Calculated properties

amorphous Si36Sc27Y20Al17 oxide by DFT-r2SCAN (remark: a learned potential made the glass) => energy of formation per atom -3.340 eV per atom
melt-quenched amorphous La0.44Al0.39Si0.17Ox by DFT-r2SCAN (remark: a learned potential made the glass) => energy of formation per atom -3.379 eV per atom
melt-quenched amorphous La0.55Si0.35Ti0.1Ox by DFT-r2SCAN (remark: a learned potential made the glass) => energy of formation per atom -3.436 eV per atom
melt-quenched amorphous Ge–As–Se (7 at.% Ge, 21 at.% As and 72 at.% Se) by r2SCAN+D3 (remark: a learned potential made the glass) => energy of formation per atom -0.036 eV per atom
melt-quenched amorphous Al0.52Si0.48Ox by DFT-r2SCAN (remark: a learned potential made the glass) => energy of formation per atom -2.995 eV per atom
melt-quenched amorphous Si-Ta-Al-Y-O-N (cation ratio Si:Ta:Al:Y = 39:38:17:6, N/(N+O) = 0.17) by DFT-r2SCAN (remark: a learned potential made the glass) => energy of formation per atom -2.642 eV per atom
melt-quenched amorphous SiYOx (Si:Y = 94:6) by DFT-r2SCAN (remark: a learned potential made the glass) => energy of formation per atom -2.967 eV per atom
melt-quenched amorphous Si–Sb–Te–Se (18 at.% Si, 5 at.% Sb, 51.6 at.% Te and 25.4 at.% Se) by r2SCAN+D3 (remark: a learned potential made the glass) => energy of formation per atom -0.095 eV per atom
melt-quenched amorphous Ge–Se (37 at.% Ge and 63 at.% Se) by r2SCAN+D3 (remark: a learned potential made the glass) => energy of formation per atom -0.185 eV per atom
melt-quenched amorphous SiAlOx (Si:Al = 81:19) by DFT-r2SCAN (remark: a learned potential made the glass) => energy of formation per atom -2.933 eV per atom
amorphous Al63Si23Sr14 oxide by DFT-r2SCAN (remark: a learned potential made the glass) => energy of formation per atom -3.130 eV per atom
amorphous Ge29As24Se34.8S12.2 by r2SCAN+D3 (remark: a learned potential made the glass) => energy of formation per atom -0.102 eV per atom
melt-quenched amorphous Al0.37Mg0.3Ta0.21Si0.12Ox by DFT-r2SCAN (remark: a learned potential made the glass) => energy of formation per atom -3.010 eV per atom
amorphous La37Si34Al19Ta10 oxide by DFT-r2SCAN (remark: a learned potential made the glass) => energy of formation per atom -3.292 eV per atom
melt-quenched amorphous Si0.61Al0.22Y0.17Ox by DFT-r2SCAN (remark: a learned potential made the glass) => energy of formation per atom -3.101 eV per atom
amorphous Si92Ta8 oxynitride with 38% N by DFT-r2SCAN (remark: a learned potential made the glass) => energy of formation per atom -2.080 eV per atom
amorphous Si95Y5 oxynitride with 24% N by DFT-r2SCAN (remark: a learned potential made the glass) => energy of formation per atom -2.422 eV per atom
melt-quenched amorphous Si-Y-Al-Ti-O-N (cation ratio Si:Y:Al:Ti = 47:25:18:10, N/(N+O) = 0.36) by DFT-r2SCAN (remark: a learned potential made the glass) => energy of formation per atom -2.498 eV per atom
melt-quenched amorphous La0.45Si0.35Sc0.2Ox by DFT-r2SCAN (remark: a learned potential made the glass) => energy of formation per atom -3.471 eV per atom
melt-quenched amorphous Si–Sb–Te (12 at.% Si, 11 at.% Sb and 77 at.% Te) by r2SCAN+D3 (remark: a learned potential made the glass) => energy of formation per atom 0.040 eV per atom
melt-quenched amorphous Si0.38Sr0.34La0.28Ox by DFT-r2SCAN (remark: a learned potential made the glass) => energy of formation per atom -3.313 eV per atom
melt-quenched amorphous Si0.66Ta0.24Sc0.1Ox by DFT-r2SCAN (remark: a learned potential made the glass) => energy of formation per atom -2.981 eV per atom
melt-quenched amorphous Si-Al-Ti-O-N (cation ratio Si:Al:Ti = 73:22:5, N/(N+O) = 0.24) by DFT-r2SCAN (remark: a learned potential made the glass) => energy of formation per atom -2.450 eV per atom
melt-quenched amorphous As–Sb–Te (35 at.% As, 17 at.% Sb and 48 at.% Te) by r2SCAN+D3 (remark: a learned potential made the glass) => energy of formation per atom 0.071 eV per atom
amorphous Si70Ta30 oxynitride with 19% N by DFT-r2SCAN (remark: a learned potential made the glass) => energy of formation per atom -2.478 eV per atom
melt-quenched amorphous Al-Si-O-N (cation ratio Al:Si = 63:37, N/(N+O) = 0.37) by DFT-r2SCAN (remark: a learned potential made the glass) => energy of formation per atom -2.289 eV per atom
melt-quenched amorphous Si-Mg-O-N (cation ratio Si:Mg = 80:20, N/(N+O) = 0.37) by DFT-r2SCAN (remark: a learned potential made the glass) => energy of formation per atom -2.136 eV per atom
melt-quenched amorphous SiAlOx (Si:Al = 88:12) by DFT-r2SCAN (remark: a learned potential made the glass) => energy of formation per atom -2.914 eV per atom
amorphous Ge34As5Te61 by r2SCAN+D3 (remark: a learned potential made the glass) => energy of formation per atom 0.058 eV per atom
melt-quenched amorphous Al-Si-Ta-O-N (cation ratio Al:Si:Ta = 44:40:16, N/(N+O) = 0.16) by DFT-r2SCAN (remark: a learned potential made the glass) => energy of formation per atom -2.642 eV per atom
melt-quenched amorphous Si-Mg-O-N (cation ratio Si:Mg = 55:45, N/(N+O) = 0.32) by DFT-r2SCAN (remark: a learned potential made the glass) => energy of formation per atom -2.295 eV per atom
melt-quenched amorphous Si–As–Te (14 at.% Si, 14 at.% As and 72 at.% Te) by r2SCAN+D3 (remark: a learned potential made the glass) => energy of formation per atom 0.071 eV per atom